DFT results

Within r2SCAN, MoRu3 [P63/mmc] (ε_biax = -1.5% in the (0001) plane) (remark: doubtful) is found to have an energy relative to the unstrained cell of 13.93 meV/atom. HfMo3N4 [P-3m1] ((0001) plane strained biaxially by -4.5%, remaining dimensions unchanged) was studied in PET-OMAD-S (machine-learned potential), where its energy relative to the unstrained cell equals 100.0 meV/atom and its mean in-plane stress, positive in tension equals -39.08 GPa. Pb3HfZrTiO9 [P3m1] (ε_biax = +1% in the (0001) plane) was studied in PET-MAD-S 1.6 (machine-learned potential), where its energy relative to the unstrained cell equals 2.498 meV/atom and its mean in-plane stress, positive in tension equals 2.858 GPa. Within PET-OMAD-S (machine-learned potential), NbW2CN2 [P-6m2] (-2.4% biaxial strain in the (0001) plane) is found to have an energy relative to the unstrained cell of 25.73 meV/atom and a mean in-plane stress, positive in tension of -17.21 GPa. LaScAl2O6 [Imm2] (+1% [001] uniaxial strain) was studied in PBE, where its energy relative to the unstrained cell equals 0.940 meV/atom and its uniaxial stress, positive in tension equals 3.062 GPa. MnCo6Pt [P4/mmm] (-1% [110] uniaxial strain) was studied in PET-OMat-S (machine-learned potential), where its energy relative to the unstrained cell equals 0.867 meV/atom and its uniaxial stress, positive in tension equals -2.378 GPa. W2MoS3Se3 [Cm] (ε_biax = +0.75% in the (001) plane) was studied in PBE+D3(BJ), where its energy relative to the unstrained cell equals 1.502 meV/atom and its mean in-plane stress, positive in tension equals 1.864 GPa. Within MACE-MPA-0 (machine-learned potential), CaCd2P2 [P-3m1] (+1.6% [11-20] uniaxial strain) is found to have an energy relative to the unstrained cell of 1.461 meV/atom and a uniaxial stress, positive in tension of 1.262 GPa. Within PBEsol, Cd4Se3Te [P3m1] (+3% [0001] uniaxial strain) is found to have an energy relative to the unstrained cell of 4.455 meV/atom and a uniaxial stress, positive in tension of 1.664 GPa. Zn2SSe [P3m1] (+0.75% [11-20] uniaxial strain) was studied in PBE, where its energy relative to the unstrained cell equals 0.264 meV/atom and its uniaxial stress, positive in tension equals 0.581 GPa. 19H-silicon carbide [P3m1] (ε_biax = +3% in the (0001) plane) was studied in PET-MAD-S 1.6+D3(BJ) (machine-learned potential), where its energy relative to the unstrained cell equals 30.41 meV/atom and its mean in-plane stress, positive in tension equals 15.08 GPa. dicobalt carbide [Pnnm] (ε_biax = +1.2% in the (001) plane) was studied in PET-OMAD-S (machine-learned potential), where its energy relative to the unstrained cell equals 3.462 meV/atom and its mean in-plane stress, positive in tension equals 5.103 GPa. Within PET-OMAD-S (machine-learned potential), WMoRu6 [P-6m2] (-0.75% uniaxial strain along [1-100]) is found to have an energy relative to the unstrained cell of 0.846 meV/atom and a uniaxial stress, positive in tension of -2.699 GPa. NaLiTiCoO4 [Cm] ([001]–[010] shear strain: +1.5%) was studied in SevenNet-l3i5 (machine-learned potential), where its energy relative to the unstrained cell equals 0.215 meV/atom and its shear stress equals 0.645 GPa. Nb6AsP5 [C2] (+1% uniaxial strain along [100]) was studied in CHGNet 0.3.0 (machine-learned potential), where its energy relative to the unstrained cell equals 0.550 meV/atom and its uniaxial stress, positive in tension equals 1.030 GPa. Within SevenNet-l3i5 (machine-learned potential), Mg14AlSb [P-6m2] ((10-10) plane strained biaxially by -3.6%, remaining dimensions unchanged) is found to have an energy relative to the unstrained cell of 16.82 meV/atom and a mean in-plane stress, positive in tension of -3.605 GPa. SnGeSi4 [Imm2] ((001) plane strained biaxially by +1.5%, remaining dimensions unchanged) was studied in GFN1-xTB (tight binding), where its energy relative to the unstrained cell equals 5.469 meV/atom and its mean in-plane stress, positive in tension equals 2.346 GPa. Hf3Ru3As2P [P-6] (ε_biax = -3% in the (11-20) plane) was studied in PBEsol (remark: doubtful), where its energy relative to the unstrained cell equals 34.67 meV/atom. Ge2SSe [Pmc21] ((001) plane strained biaxially by +3%, remaining dimensions unchanged) was studied in LDA, where its energy relative to the unstrained cell equals 13.41 meV/atom and its mean in-plane stress, positive in tension equals 3.147 GPa. CdZnTe2 [R3m] ((0001) plane strained biaxially by -2.25%, remaining dimensions unchanged) was studied in PBEsol, where its energy relative to the unstrained cell equals 10.59 meV/atom and its mean in-plane stress, positive in tension equals -2.522 GPa. Within LDA, h-boron nitride [P63/mmc] ((0001) plane strained biaxially by +3%, remaining dimensions unchanged) is found to have an energy relative to the unstrained cell of 50.86 meV/atom and a mean in-plane stress, positive in tension of 28.91 GPa. Within LDA, Tl3VSe4 [I-43m] (ε_biax = -1.5% in the (001) plane) is found to have an energy relative to the unstrained cell of 2.569 meV/atom and a mean in-plane stress, positive in tension of -1.026 GPa. Within PBE, Sn2GeSi3N8 [Pm] (ε_biax = -2% in the (010) plane) is found to have an energy relative to the unstrained cell of 10.91 meV/atom and a mean in-plane stress, positive in tension of -6.679 GPa. Within PBE, Li2GaAlO4 [C2/m] (ε_biax = +1% in the (001) plane) is found to have an energy relative to the unstrained cell of 1.191 meV/atom and a mean in-plane stress, positive in tension of 2.350 GPa. Mo2S3Se [P3m1] (+0.5% [1-100] uniaxial strain) was studied in GFN1-xTB (tight binding) (remark: doubtful: it relaxed to a cell whose proportions differ from the given one's by over 8%), where its energy relative to the unstrained cell equals 0.186 meV/atom and its uniaxial stress, positive in tension equals 0.643 GPa. Within PBEsol, ScInN2 [R-3m] (ε_biax = -1% in the (0001) plane) is found to have an energy relative to the unstrained cell of 3.330 meV/atom and a mean in-plane stress, positive in tension of -4.588 GPa. Within MACE-MPA-0+D3(BJ) (machine-learned potential), Hg3Bi2S2Cl8 [C2/m] (ε_biax = -3% in the (001) plane) is found to have an energy relative to the unstrained cell of 8.029 meV/atom and a mean in-plane stress, positive in tension of -1.673 GPa. Within PBE+D3(BJ), HfAsI [P3m1] (ε_biax = +1% in the (0001) plane) is found to have an energy relative to the unstrained cell of 1.737 meV/atom and a mean in-plane stress, positive in tension of 1.039 GPa. Within CHGNet 0.3.0 (machine-learned potential), WPt [Pmma] (ε_biax = -3% in the (100) plane) is found to have an energy relative to the unstrained cell of 34.22 meV/atom and a mean in-plane stress, positive in tension of -12.53 GPa. Within SevenNet-l3i5 (machine-learned potential), YScFe4 [F-43m] ((001) plane strained biaxially by -1.5%, remaining dimensions unchanged) is found to have an energy relative to the unstrained cell of 5.049 meV/atom and a mean in-plane stress, positive in tension of -3.670 GPa. Na4Cr4PAs3 [Pmm2] (+2.4% uniaxial deformation along [001], cell otherwise fixed) was studied in PBE (remark: doubtful: it includes the strain energy of another functional's geometry), where its energy relative to the unstrained cell equals -1.430 meV/atom. Al2AsSb [P3m1] (+2% [1-100] uniaxial strain) was studied in LDA, where its energy relative to the unstrained cell equals 2.818 meV/atom and its uniaxial stress, positive in tension equals 1.811 GPa.